Computed values

| Crystal | Space group | Case | Theory | Result | experiment |
|---|---|---|---|---|---|
| BeTl₂GeTe₄ | I-42m, tetragonal | - | r2SCAN+rVV10 | elastic shear modulus 17 GPa; modulus of elasticity 42 GPa | - |
| ZnLa₃Si₂ | Pnma, orthorhombic | - | r2SCAN+rVV10 | formation energy -0.67 eV/atom | - |
| Ti₃MgN₄ | Cmmm, orthorhombic | - | anisotropic Eliashberg theory in r2SCAN | anisotropic Migdal–Eliashberg critical temperature Tc (r²SCAN, SOC-corrected where applicable) 6.1 K | - |
| AgZn2InS4 | I-4 | - | DFT-r2SCAN | density 4.57 g/cc; ΔE vs. competing phases 13 meV/atom; E_coh 3.26 eV/atom | - |
| Al₂GeTe | I-42d, tetragonal | - | DFT-r2SCAN | bulk modulus K 56 GPa | - |
| Sc3IrO6 | R-3 | - | DFT-HSE06 | computed VBM–CBM gap 3.88 eV | - |
| LuTiB4 | P6/mmm | (0001) surface | DFT-r2SCAN | E_vac − EF 3.27 eV | - |
| Ba3SrNb2O9 | P63/m | - | DFT-r2SCAN | net magnetic moment μ 0.00 μ_B/atom | - |
| α-MnMoO4 | C2/m | gap: own, wavelength: 589, thickness: 100 | r2SCAN+U with independent particles and r2SCAN+U's gap, where absorption reaches 1 per μm | photon energy at α = 1 × 10⁴ cm⁻¹ 2.80 eV | - |
| NbTe₄ | P4/mcc, tetragonal | - | r2SCAN+rVV10 | formation energy -0.37 eV/atom | - |
| SrGeO3 | P-1 | - | DFT-r2SCAN | κL along the highest-κ direction at 300 K (r2SCAN, BTE) 2.56 W/mK | - |
| Mn₆BaO₁₂ | C2/m, monoclinic | - | DFT-r2SCAN | largest atomic magnetic moment 3.15 μB; magnetization 0.00 T; min(E_non-FM) − EFM -33 meV per magnetic atom | - |
| ZnPt₅Mn₂ | Pbam, orthorhombic | - | DFT-r2SCAN | intermediate principal plasma energy normalized to the largest 0.90; solar absorptance αs (flat surface) 38 %; T_vis (daylight, 10 nm thick film) 15 %; plasmonic FOM (−Re ε/Im ε) at 633 nm 0.00; reflectance at 633 nm 59 %; reflectivity difference ΔR between polarisations at λ = 633 nm 2 points | - |
| Zr₃GaN₂ | P6₃/mmc, hexagonal | - | DFT-r2SCAN | density 6.99 g/cc; ΔE vs. competing phases 65 meV/atom; E_coh 6.39 eV/atom; Fermi-level density of states 0.46 per eV per atom | - |
| AgIn3Sb2Te2 | P-4m2 | - | r2SCAN+rVV10 | formation energy -0.26 eV/atom | - |
| Ba2P2Se6 | P21/c | - | DFT-HSE06 | computed VBM–CBM gap 3.17 eV | - |
| Sn₃Sr₁₄As₁₂ | R3, rhombohedral | - | DFT-r2SCAN | density 4.77 g/cc; ΔE vs. competing phases -22 meV/atom; E_coh 3.61 eV/atom | - |
| ThAu2Si2 | I4/mmm | - | DFT-r2SCAN | ⟨ε2^inter⟩ (λ = 800–2500 nm) 26.5; mean absorption cross section per unit volume of a small sphere in water at wavelengths from 700 to 1350 nm 5.1 μm² per μm³; mean absorption cross section per unit volume of a small sphere in water at wavelengths from 400 to 700 nm 12.2 μm² per μm³ | - |
| SrCuF4 | I4/mcm | - | r2SCAN+U | bulk modulus K 75 GPa | - |
| MoLa₆O₁₂ | R-3, rhombohedral | - | DFT-r2SCAN | r2SCAN phonon thermal conductivity in the a direction at 300 K from Boltzmann transport theory 2.81 W/mK; lattice thermal conductivity along the b axis at 300 K (BTE, r2SCAN) 2.81 W/mK; c-axis κ_lat at 300 K from first-principles Boltzmann transport (r²SCAN) 3.69 W/mK; Λ at κ_cum/κL = 0.5 (r2SCAN phonon BTE, 300 K) 41.9 nm; isotope-pure κph at T = 300 K, averaged over directions (BTE, r2SCAN) 3.11 W/mK; 4-phonon to total scattering rate ratio for heat-carrying modes (phonon BTE, r2SCAN, 300 K) 6.0 % | - |
| defect chalcopyrite Al₂ZnTe₄ | - | - | r2SCAN+rVV10 | r2SCAN phonon thermal conductivity in the a direction at 300 K from Boltzmann transport theory 6.11 W/mK; lattice thermal conductivity along the b axis at 300 K (BTE, r2SCAN) 6.11 W/mK; c-axis κ_lat at 300 K from first-principles Boltzmann transport (r²SCAN) 6.53 W/mK; Λ at κ_cum/κL = 0.5 (r2SCAN phonon BTE, 300 K) 94.5 nm; isotope-pure κph at T = 300 K, averaged over directions (BTE, r2SCAN) 6.46 W/mK; 4-phonon to total scattering rate ratio for heat-carrying modes (phonon BTE, r2SCAN, 300 K) 8.0 % | - |
| SiS | Cmc2₁, orthorhombic | - | r2SCAN+rVV10 | highest directional κL at 300 K (r2SCAN+vdW) 21.3 W/mK | - |
| β-MnO₂ | - | - | r2SCAN+U | bulk modulus K 250 GPa | bulk modulus 260 GPa (pyrolusite, isothermal) |
| half-Heusler NiMgSb | F-43m, cubic | - | DFT-r2SCAN | volume 18.3 Å³/atom | - |
| SnBaSb₂ | I4/mcm, tetragonal | (312) facet | r2SCAN+rVV10 | E_surf 0.61 J/m² | - |
| K2Sn2O3 | I213 | - | HSEsol | computed smallest direct band-gap energy Eg,dir 1.75 eV; computed energy gap including spin-orbit interaction 1.61 eV; density 4.24 g/cc; ΔE vs. competing phases -41 meV/atom | K2Sn2O3 (rhombohedral, R-3m): density 3.98 g/cm³ |
| Pm4HgS2 | P63/mmc | - | r2SCAN+rVV10 | density 7.35 g/cc; ΔE vs. competing phases 128 meV/atom; Fermi-level density of states 0.56 per eV per atom | - |
| β-Nb2N | P-31m | - | DFT-r2SCAN | intermediate principal plasma energy normalized to the largest 0.79; solar absorptance αs (flat surface) 44 %; T_vis (daylight, 10 nm thick film) 18 %; plasmonic FOM (−Re ε/Im ε) at 633 nm 0.00; reflectance at 633 nm 56 %; reflectivity difference ΔR between polarisations at λ = 633 nm 8 points | - |
| PbBe₂GeSb₄ | I-4, tetragonal | - | Boltzmann equation in r2SCAN | off-diagonal share of the lattice thermal conductivity at 300 K from r2SCAN Boltzmann transport 0.31 %; r2SCAN average phonon linewidth-to-frequency ratio at 300 K 0.5 % | - |
| VDyO₃ | Pnma, orthorhombic | - | DFT-r2SCAN | formation energy -3.33 eV/atom | - |
| GeSiTe₃ | P-1, triclinic | - | r2SCAN+rVV10 | formation energy -0.03 eV/atom | - |
| In₂CaP₂ | P6₃/mmc, hexagonal | - | DFT-r2SCAN | κL along the highest-κ direction at 300 K (r2SCAN, BTE) 6.31 W/mK | - |